crystal; system; theory; remark; net Mo deposition per ALD cycle at 300 °C [atoms/nm²]
thermal ALD of Mo on Mo(110) from Mo(CH2CHCHCH2)3, then O2; doses: 10 Pa for 2 s then 100 Pa for 10 s, with 5 s purges; a mean-field microkinetic model on RPBE//rev-vdW-DF2 (worse than guessing on published processes); "this model missed its lab check; depends on steps whose barriers are unknown; the precursor already loosens a ligand as it lands; the model has no sink for the precursor's carbon, so any that stays limits growth; saturation is unsure, as dense layers rebuild the surface; self-limited growth, with solid Mo4O11 favoured"; 1.2